First-principles data

EuNi₂As₂ (space group No. 139)
functional: DFT-r2SCAN
magnetic moment per atom: 0.00 μB per atom

Cs₂CoSe₂ (space group No. 72)
functional: r2SCAN+rVV10
magnetic moment per atom: 0.00 μB per atom

InRuO₄ (space group No. 14)
functional: DFT-r2SCAN
magnetic moment per atom: 0.00 μB per atom

Sr₂YMoO₆ (space group No. 12)
functional: r2SCAN+U
magnetic moment per atom: 0.00 μB per atom

CrNbVO₆ (space group No. 102)
functional: r2SCAN+U
magnetic moment per atom: 0.44 μB per atom

Sc₂CrTeO₈ (space group No. 65)
functional: DFT-r2SCAN
magnetic moment per atom: 0.00 μB per atom

SrCu₃Mn₄O₁₂ (space group No. 204)
functional: r2SCAN+U
magnetic moment per atom: 0.45 μB per atom

Mn₂TiO₆ (space group No. 162)
functional: r2SCAN+U
magnetic moment per atom: 0.00 μB per atom